A neutral N interstitial in Co2NiCuAl4 in Amm2 (32-atom cell, from the pure elements) was studied in r2SCAN+rVV10 (remark: doubtful: it includes the strain energy of another functional's geometry), where its E_form equals 1.39 eV.

Within WC, V2CaO6 in C2/m is found to have a calculated max. energy gap near E_F of 2.820 eV and a calculated energy of the lowest unoccupied state relative to the highest occupied state of 2.820 eV.

The (010) surface plane of La6CO5 in C2/m (t_film = 10.9 Å) was studied in HISS, where its electron work function equals 2.81 eV.

Ag3Ca3As2P in P-62m was studied in DFT (LDA), where its elastic stiffness c44 equals 49.95 GPa, its maximum zone-centre vibrational frequency of the computational cell equals 253.9 1/cm, its Poisson's ratio ν_H in the Hill approximation equals 0.252, its polycrystalline longitudinal sound velocity equals 4.929 km/s, its isotropic aggregate V_S equals 2.836 km/s and its Debye temperature Θ_D from the average sound velocity equals 348.2 K.

Within mBEEF, a 2D form of AlGeTe3 is found to have a valence band maximum below the vacuum level of 5.74 eV.

Within DFT-r2SCAN, Bi2BaO6 in P-31m (remark: doubtful) is found to have a hole eff. mass (directional harmonic avg.) of 2.357 m₀.

Nb2FeS6 in C2/m was studied in rVV10, where its formation energy per atom equals -0.92 eV per atom.

Within DFT-r2SCAN, the (010) surface plane of Hf3Fe2Si4 in C2/m (t_film = 3.9 Å) is found to have a mean nearest-neighbour (NN) spacing of 2.453 Å, a slab thickness between the outermost nuclei of 2.345 Å and a minimum nearest-neighbour distance of 2.338 Å.

Within DFT-HSE06, a film, in (001) orientation, of MnSi2 (ca. 15 Å thick, outermost silicon exchanged for germanium) is found to have a DOS within ~0.2 eV of E_F of 0.328 states/eV per atom, a DOS spin polarization near E_F of -70.52 % and a highest spin moment of any atom of 2.824 μ_B.

Within DFT-HSE06, the (100) surface plane of ZrSi2 in Cmcm (t_film = 7.3 Å) (remark: doubtful: it includes the strain energy of another functional's geometry) is found to have a surface energy per unit area of 2.13 J/m^2.

A neutral In-on-Ga antisite in In3Ga2N5 in Imm2 (30-atom cell, from the pure elements) was studied in PET-OMAD-S+D3(BJ) (machine-learned potential), where its E_form equals 1.25 eV.

La substituting for Sr in SrAuSbSe3 in P21/m (1 in 4) was studied in DFT-HSE06, where its DOS within ~0.4 eV of E_F equals 0.105 states/eV per atom.

The (010) surface plane of SrTeO4 in P2/c (t_film = 12.1 Å) was studied in PBEsol+D3 (remark: doubtful: it includes the strain energy of another functional's geometry), where its surface energy per unit area equals 0.69 J/m^2.

Within AM05, Al6CoRh2Ru3 in C2/m (remark: doubtful: the average over energy may be far from the value at the Fermi level itself, and can even change the other way) is found to have a DOS within ~0.4 eV of E_F of 0.502 states/eV per atom.

Measurements on GaFe3 (Fm-3m) find an ordered moment of 2.18 μB (for Fe, 298 K, site D). D019 GaFe3 in P6_3/mmc was studied in DFT-PBEsol, where its DOS within ~0.4 eV of E_F equals 0.828 states/eV per atom, its DOS spin polarization near E_F equals -1.31 % and its highest spin moment of any atom equals 2.166 μ_B.

Within r2SCAN+SOC, a neutral In-on-Hf antisite (In_Hf) (site 2 of 2) in InHf2Te4 in P2/m (28 atoms per supercell, pure elements as reference) (remark: doubtful: it includes the strain energy of another functional's geometry) is found to have an E_form of 1.28 eV.

A Ni-on-Zn substitution (Ni_Zn) in ZnZr4N3 in P6_3/mmc (on 1 of 6 sublattice sites) was studied in DFT-r2SCAN, where its unit-cell edge length a equals 3.256 Å, its unit-cell parameter c equals 24.43 Å, its average bond length at the dopant site (12 nearest neighbors) equals 3.051 Å and its ΔV_atom/V_atom equals -0.738 %.

The (11-20) surface of HfZr2TiN4 in P-6m2 (7.7 Å film) was studied in DFT-r2SCAN, where its electron work function equals 3.83 eV.

A neutral P-on-Pt antisite in BaPt2P2 in I4/mmm (25-atom cell, from the pure elements) was studied in r2SCAN-L (remark: doubtful: it includes the strain energy of another functional's geometry), where its E_form equals 0.47 eV.

Within HSEsol, the (100) surface of Sc5SiSe4 in I4/m (12.8 Å film) is found to have an electron work function of 2.95 eV.

Within r2SCAN+rVV10, a 2D form of MnGeSe4 in P2/m (thickness of 2 layers) is found to have a mean nearest-neighbour (NN) spacing of 2.488 Å, a geometric thickness (center to center of the outermost atoms) of 9.069 Å and an avg. interlayer spacing of 6.147 Å.

Within DFT-r2SCAN, the (100) surface plane of CoCuLaP2 in I-4m2 (t_film = 7.9 Å) is found to have a DOS within ~0.2 eV of E_F of 0.597 states/eV per atom.

Within DFT-PBEsol, normal spinel SnMg2O4 in Fd-3m is found to have a modulus of rigidity (Hill average) of 66.70 GPa, an E_VRH of 174.6 GPa, an elastic stiffness c11 of 202.7 GPa, an elastic stiffness c12 of 126.4 GPa, an elastic stiffness c44 of 97.00 GPa and a Poisson's ratio ν_H in the Hill approximation of 0.308.

Within DFT-PBEsol, a Cl-on-Se substitution (Cl_Se) (next to 3 Cu and 1 Ge) in orthorhombic Cu2GeSe3 (on 1 of 15 sublattice sites) (remark: doubtful: it relaxed to a cell whose proportions differ from the given one's by over 8%) is found to have a DOS within ~0.4 eV of E_F of 0.279 states/eV per atom.

The (11-20) surface plane of GaZnZr4C2 in P-6m2 (t_film = 8.2 Å) was studied in r2SCAN+SOC, where its DOS within ~0.2 eV of E_F equals 0.610 states/eV per atom.

A 2D form of SnSe5 in C2/m (1 layer thick) was studied in TASK, where its valence band maximum below the vacuum level equals 5.98 eV.

Within DD-r2SCANH, Sn2ZrS4Se2 in C2/m is found to have a calculated max. energy gap near E_F of 1.387 eV and a calculated energy of the lowest unoccupied state relative to the highest occupied state of 1.387 eV.

SrPb3TiVO8 in Amm2 was studied in PET-OMat-S (machine-learned potential) (remark: doubtful: the cell and its end members may not have kept one structure), where its energy of mixing ΔE_mix (reference states: SrPb3V2O8 and SrPb3Ti2O8, both in space group Amm2) equals -4.800 meV per atom.

PtCuF6 in R-3 was studied in SevenNet-l3i5 (machine-learned potential), where its elastic stiffness c44 equals 18.91 GPa, its Poisson's ratio ν_H in the Hill approximation equals 0.283, its polycrystalline longitudinal sound velocity equals 2.905 km/s, its isotropic aggregate V_S equals 1.597 km/s and its Debye temperature Θ_D from the average sound velocity equals 226.7 K.

The (100) surface of Ni3Fe in P4/nmm (7.3 Å film) was studied in SOGGA, where its calculated band gap equals 0.00 eV.

Ni3CuAl2 in Cmmm was studied in DFT-PBEsol, where its bulk modulus B equals 180 GPa.

TcTl2FCl5 in I4mm was studied in PET-MAD-S 1.6 (machine-learned potential), where its volume per atom equals 25.2 Å³ per atom.